Calculated properties

PBEsol ΔSCF on r2SCAN+rVV10 geometries run on bare (1̄11) surface of monoclinic ZrO₂, O atom (bonded to C, and to Zr of the surface) of intact adsorbed CF3COOH, adsorbate coverage of 0.75 per nm² (remark: not checked against measurements; at best metastable, as a reacted form is lower; a bond of the surface opens) finished: O 1s core-level shift (CLS) from the line of O bound to C in gas-phase CF₃COOH = -2.93 eV
LAK ΔSCF on r2SCAN geometries run on amorphous InGaZnO4 (cooled at 270 K/ps), O atom (of those within 4 Å) whose 1s level changes most at an O vacancy holding one H (charge -1; with two electrons trapped on metals) (remark: not checked against measurements; a learned potential made the glass; without the cell's charged background, about 0.2 eV higher per unit of positive charge; most sites may ionize in a larger cell; some sites aren't minima in HSE06; some sites include a lasting rearrangement of the glass; most sites are probably less stable than at charge +1) finished: mean O 1s core-level binding-energy shift over 26 sites (relative to the O mean in the defect-free film) = -0.30 eV, minimum ΔE_B(O 1s) over 26 sites, referenced to the mean for O in the defect-free film = -1.54 eV, highest of 26 site-resolved oxygen 1s binding-energy shifts, with the oxygen mean in the defect-free film taken as zero = 0.78 eV, relative O 1s binding energy (O mean in the defect-free film set to zero), mean across the 3 sites with 1 Ga + 2 Zn coordination = -0.02 eV, relative O 1s binding energy (O mean in the defect-free film set to zero), mean across the 4 sites with 1 In + 2 Ga coordination = -0.03 eV
r2SCAN ΔSCF on HSE06 geometries run on a-Al₂O₃-coated a-InGaZn₄O₇, O atom (bonded to 1 H at 0.99 Å, 1 Zn at 1.97 Å and 1 In at 2.16 Å; bonded to the added H; 6.3 Å into the amorphous InGaZn4O7 from the interface) at N on O's site with added H (charge +3; spin moment 1 μB; 5.8 Å into the amorphous InGaZn4O7 from the interface) in a stack (remark: atoms' shifts narrowly missed their lab check; one small model of the interface; the mean of any spin-split line; includes a wider rearrangement of the stack; atoms move off their sites) finished: O 1s binding energy shift with respect to the same atom without the defect = 2.14 eV
r2SCAN ΔSCF run on In-Ga-Zn oxide (amorphous, 1:3:2 metal atomic ratio), O atom (neighbours Ga at 1.86 Å (which has 4 O), Ga at 1.92 Å (4 O), In at 2.12 Å (5 O); 2.67 Å from the defect) at an O vacancy holding one H (charge +1; as H on metal; the missing O was bonded to 2 In, 1 Ga and 1 Zn; nearest metals In at 2.0 Å, Zn at 2.1 Å, In at 2.4 Å, Ga at 3.0 Å and Ga at 3.3 Å) (remark: not checked against measurements; a learned potential made the glass; without the cell's charged background, about 0.2 eV higher per unit of positive charge) finished: E_B(O 1s) − ⟨E_B(O 1s, defect-free film)⟩ = 0.64 eV
HSE06 ΔSCF run on a-Al₂O₃-coated a-InGaZnO₄, O atom (bonded to 3 Al at 1.80 to 1.90 Å; 2.8 Å from the defect's centre; 1.0 Å into the amorphous Al2O3 from the interface) at an O vacancy with added F (charge +1; 0.9 Å into the amorphous Al2O3 from the interface) in a stack (remark: atoms' shifts narrowly missed their lab check; one small model of the interface; includes a wider rearrangement of the stack; atoms move off their sites) finished: O 1s binding energy shift relative to the average inside the defect-free amorphous Al₂O₃ = 1.13 eV
r2SCAN ΔSCF on HSE06 geometries run on amorphous-Al₂O₃/β-Ga₂O₃(2̄01) stack, O atom (bonded to 1 H at 0.97 Å and 3 Al at 1.97 to 2.02 Å; bonded to the added H; 0.9 Å into the amorphous Al2O3 from the interface) at interstitial H (charge +1; 0.5 Å into the amorphous Al2O3 from the interface) in a stack (remark: atoms' shifts narrowly missed their lab check; one small model of the interface; the glass has partly ordered; includes this model's interface dipole) finished: ΔBE of the O 1s level relative to the mean β-Ga₂O₃ line without the defect = 2.60 eV
r2SCAN ΔSCF on HSE06 geometries run on Si₂N₂O film on the Si(001) substrate, O atom (bonded to 2 Si at 1.61 to 1.62 Å with an angle of 130°; 3.0 Å from the defect's centre; 1.8 Å into the amorphous Si2N2O from the interface) at a Si dangling bond (backed by three Si) with added F (charge 0; 0.3 Å into the Si from the interface) in a stack (remark: atoms' shifts narrowly missed their lab check; one small model of the interface) finished: O 1s binding energy shift relative to the average inside the defect-free amorphous Si₂N₂O = 0.47 eV
r2SCAN ΔSCF run on amorphous ternary oxide containing gallium and zinc in a mole ratio of 5 to 1, O atom (neighbours Ga at 1.79 Å (which has 4 O), Ga at 1.96 Å (5 O), Zn at 1.97 Å (4 O)), non-defective cell, melt-quench realization 8 (remark: not checked against measurements; a learned potential made the glass) finished: E_B(O 1s) − ⟨E_B(O 1s, defect-free film)⟩ = -0.46 eV